| compound | system | functional | remark | result |
|---|---|---|---|---|
| the reaction star-C4* → CCC* + C* on Si-terminated C54-TiSi2(111) | star-C4: three bare carbon atoms around a fourth | r2SCAN+rVV10//rev-vdW-DF2 | the same calculation in rev-vdW-DF2 missed its lab check; the surface itself rearranges | activation barrier from the adsorbed reactant 1.14 eV |
| reaction Mo(CH2CHCH2)Cp(CO)2* → Mo(cyclo[CCHCHCHCH])(CH2CHCH2)(CO)2* + H* on Mo(110) precovered with 1.7 CH2CHCH2 per nm² | 1.75 nm² surface supercell | r2SCAN+rVV10//rev-vdW-DF2 | the same calculation in rev-vdW-DF2 missed its lab check on clean surfaces' barriers; an adsorbed state may be short-lived | activation barrier from the adsorbed reactant 1.19 eV |
| reaction Al(dmap)* → Al* + dmap* on Cu(111) | dmap: 1-dimethylamino-2-propoxide | r2SCAN+rVV10//rev-vdW-DF2 | the same calculation in rev-vdW-DF2 missed its lab check; the saddle has no imaginary mode on a rigid slab; DFT didn't follow the whole path | activation barrier from the adsorbed reactant 2.02 eV |
| ring opening of adsorbed cyclo[CCCH(O)CHCHCH] to CHCHCHCCCHO* on Ru(10-11) | - | rev-vdW-DF2 | this method missed its lab check | activation barrier from the adsorbed reactant 0.72 eV |
| elementary step C2H4* → CH2CH* + H* on the Al-terminated (110) surface of γ-TiAl | - | rev-vdW-DF2 | this method missed its lab check | activation barrier from the adsorbed reactant 0.33 eV; energy of the transition state relative to the gas-phase reactant 0.03 eV |
| CH2CH(ads) → C2H2(ads) + H(ads) on Si-terminated tetragonal MoSi2(112) | - | rev-vdW-DF2 | this method missed its lab check; the surface itself rearranges | activation barrier from the adsorbed reactant 1.45 eV |
| SiHF2* ⟶ SiHF* + F* at the Ni-terminated (100) facet of δ-phase Ni2Si (lattice constants b < a < c) | - | rev-vdW-DF2 | this method missed its lab check | activation barrier from the adsorbed reactant 1.00 eV |
| WOCl4(ads) → WCl4(ads) + O(ads) on Si-terminated tetragonal WSi2(112) | - | RPBE//rev-vdW-DF2 | the surface itself rearranges; a lower path, on which other bonds change too, may exist; a reactant or product has no intact minimum | activation barrier from the adsorbed reactant 1.24 eV; energy of the transition state relative to the gas-phase reactant 0.41 eV |